## tetragonal Mg2Sc3Cu (P4/mmm), (110) surface plane, film 4.6 angstroms in thickness
r²SCAN results
work function: 3.29 eV

## cubic ZrAuIn (F-43m), (110) surface plane, film 20.4 angstroms in thickness
r²SCAN results
work function: 4.11 eV